DFT results

| Crystal | Symmetry | System | Functional | Remark | Result |
|---|---|---|---|---|---|
| Sr9In3O2 | #147 | - | HSEsol | - | density of states within about 0.4 eV of the Fermi energy 0.703 states/eV per atom |
| PtNiAgAl3 | P3m1 | neutral Ag interstitial, 24-atom cell | vdW-DF3-opt1 | doubtful: a label or description may not fit the structure that was computed | density of states within about 0.4 eV of the Fermi energy 0.357 states/eV per atom |
| Y3PdZn3Si2 | #157 | neutral interstitial palladium, periodic cell with 27 atoms | DFT-PBEsol | - | density of states within about 0.4 eV of the Fermi energy 0.424 states/eV per atom |
| Zr4SeS | #12 | - | OFR2 | doubtful: the average over energy may be far from the value at the Fermi level itself, and can even change the other way | density of states within about 0.4 eV of the Fermi energy 0.597 states/eV per atom |
| WTi2IrO8 | #35 | neutral oxygen vacancy defect (site 4 of 4), periodic cell with 24 atoms | DFT-r2SCAN | - | density of states within about 0.4 eV of the Fermi energy 0.138 states/eV per atom |
| Ti4PdS8 | #12 | neutral interstitial palladium, periodic cell with 26 atoms | GFN1-xTB (tight binding) | - | density of states within about 0.4 eV of the Fermi energy 1.862 states/eV per atom |
| NbC | P63/mmc | V substituting for Nb (site 1 of 2), 1 in 24 | DFT-r2SCAN | - | density of states within about 0.4 eV of the Fermi energy 0.383 states/eV per atom |
| Ca2NiC2 | #164 | - | r2SCAN+rVV10 | - | density of states within about 0.4 eV of the Fermi energy 0.468 states/eV per atom |
| Mo5Ge3C | #193 | neutral carbon vacancy defect, periodic cell with 36 atoms | DFT (LDA) | - | density of states within about 0.4 eV of the Fermi energy 0.809 states/eV per atom |
| U2SbN2 | #139 | - | DFT-r2SCAN | - | density of states within about 0.4 eV of the Fermi energy 0.839 states/eV per atom; spin polarisation of the electronic states near the Fermi level 95.06 %; largest local magnetic moment (spin contribution) 1.608 μB |
| Pd5Sn | #155 | lithium-for-palladium substitution (next to 10 Pd and 2 Sn), 1 out of 20 | DFT-HSE06 | - | density of states within about 0.4 eV of the Fermi energy 0.406 states/eV per atom |
| NbPdGe | #189 | neutral interstitial hydrogen atom, periodic cell with 27 atoms | optB88-vdW | - | density of states within about 0.4 eV of the Fermi energy 0.681 states/eV per atom |
| CaPt4P2 | #136 | neutral calcium-on-platinum antisite, periodic cell with 28 atoms | DFT-HSE06 | - | density of states within about 0.4 eV of the Fermi energy 0.316 states/eV per atom |
| Sr2CaLaIr | P4/mmm | Au substituting for Ir, 1 in 6 | HISS | - | density of states within about 0.4 eV of the Fermi energy 0.677 states/eV per atom |
| MgNiSi | #129 | neutral nickel-on-magnesium antisite, periodic cell with 48 atoms | DFT-PBEsol | - | density of states within about 0.4 eV of the Fermi energy 0.541 states/eV per atom |
| TaWS2Se2 | R3m | - | DFT (LDA) | doubtful: the average over energy may be far from the value at the Fermi level itself, and can even change the other way | density of states within about 0.4 eV of the Fermi energy 0.366 states/eV per atom |
| Hf3Ge2 | P4/mbm | La substituting for Hf (4-fold site), 1 in 18 | DFT-PBEsol | - | density of states within about 0.4 eV of the Fermi energy 0.636 states/eV per atom |
| BaNi4O8 | #166 | cobalt-for-nickel substitution (site 1 of 2), 25% Co-doped | DFT-PBEsol | - | density of states within about 0.4 eV of the Fermi energy 0.592 states/eV per atom; spin polarisation of the electronic states near the Fermi level 33.14 %; total magnetization of the cell 0.910 μB; largest local magnetic moment (spin contribution) 0.234 μB |
| NiCo2Te4 | #141 | neutral cobalt-on-nickel antisite, periodic cell with 28 atoms | DFT-HSE06 | - | density of states within about 0.4 eV of the Fermi energy 0.366 states/eV per atom |
| W2N | #194 | sulfur-for-nitrogen substitution, 1 out of 8 | TM | - | density of states within about 0.4 eV of the Fermi energy 0.552 states/eV per atom |
| La8Ge5Sb | #82 | neutral germanium vacancy defect (site 2 of 2), periodic cell with 28 atoms | HISS+SOC | - | density of states within about 0.4 eV of the Fermi energy 0.653 states/eV per atom |
| CrRh3 | #221 | - | DFT (LDA) | - | density of states within about 0.4 eV of the Fermi energy 1.074 states/eV per atom; spin polarisation of the electronic states near the Fermi level 32.92 %; largest local magnetic moment (spin contribution) 1.694 μB |
| Zr6NbMoC8 | #12 | - | DFT (LDA) | - | density of states within about 0.4 eV of the Fermi energy 0.268 states/eV per atom |
| RhCuAl2 | Fm-3m | neutral Cu-on-Al antisite, 32-atom cell | DFT-HSE06 | - | density of states within about 0.4 eV of the Fermi energy 0.297 states/eV per atom |